Computed values

According to PBEsol on r²SCAN geometries, substitutional Mg on the Ta site in amorphous Ta39Al14N47 (averaged over sites) (remark: not checked against measurements; a learned potential made the glass; sites were chosen for an easy hop of the host's atom) has a binding energy to a neighbouring Ta vacancy (positive if they attract) of -0.20 eV.

At the PBEsol on r²SCAN geometries level, substitutional Zn on the Ta site in amorphous Ta39Al14N47 (averaged over sites) (remark: not checked against measurements; a learned potential made the glass; only 2 sites gave a value; sites were chosen for an easy hop of the host's atom) shows a binding energy to a neighbouring Ta vacancy (positive if they attract) of 0.05 eV, a barrier to hop into a neighbouring Ta vacancy of 0.31 eV and an activation energy of the vacancy hop relative to Ta's own (barrier difference less binding) of -1.73 eV.

At the r²SCAN level, substitutional B on the Ta site in amorphous Ta50Si20N30 (averaged over sites) (remark: not checked against measurements; a learned potential made the glass; some hops differ from the host atom's; only 1 site gave a value; sites were chosen for an easy hop of the host's atom) shows a binding energy to a neighbouring Ta vacancy (positive if they attract) of 0.22 eV and an activation energy of the vacancy hop relative to Ta's own (barrier difference less binding) of -1.25 eV.

According to PBEsol on r²SCAN geometries, Be on Ta's site in amorphous Ta50Si20N30 (mean over sites) (remark: not checked against measurements; a learned potential made the glass; some hops differ from the host atom's; only 2 sites gave a value; sites were chosen for an easy hop of the host's atom) has a binding energy to a neighbouring Ta vacancy (positive if they attract) of -0.24 eV and an activation energy of the vacancy hop relative to Ta's own (barrier difference less binding) of -1.33 eV.

At the PBEsol on r²SCAN geometries level, substitutional Bi on the Ta site in amorphous Ta50Si20N30 (averaged over sites) (remark: not checked against measurements; a learned potential made the glass; some hops differ from the host atom's; sites were chosen for an easy hop of the host's atom) shows a binding energy to a neighbouring Ta vacancy (positive if they attract) of 1.07 eV.

According to PBEsol on r²SCAN geometries, substitutional Pt on the Ta site in amorphous Ru50Ta50 (averaged over sites) (remark: not checked against measurements; a learned potential made the glass; only 2 sites gave a value; sites were chosen for an easy hop of the host's atom) has a binding energy to a neighbouring Ta vacancy (positive if they attract) of 0.01 eV and a barrier to hop into a neighbouring Ta vacancy of 1.17 eV.

According to PBEsol on r²SCAN geometries, substitutional Zn on the Ta site in amorphous Ta75Si25 (averaged over sites) (remark: not checked against measurements; a learned potential made the glass; sites were chosen for an easy hop of the host's atom) has a binding energy to a neighbouring Ta vacancy (positive if they attract) of 0.13 eV.

At the RPBE on r²SCAN geometries level, substitutional V on the Ta site in amorphous Ta2N (averaged over sites) (remark: not checked against measurements; a learned potential made the glass; sites were chosen for an easy hop of the host's atom) shows a binding energy to a neighbouring Ta vacancy (positive if they attract) of -0.10 eV, a barrier to hop into a neighbouring Ta vacancy of 0.51 eV and an activation energy of the vacancy hop relative to Ta's own (barrier difference less binding) of -0.06 eV.

At the RPBE on r²SCAN geometries level, Pt on Ta's site in amorphous TaC (mean over sites) (remark: not checked against measurements; a learned potential made the glass; some hops don't start from their lowest state; only 2 sites gave a value; sites were chosen for an easy hop of the host's atom) shows a binding energy to a neighbouring Ta vacancy (positive if they attract) of -0.16 eV.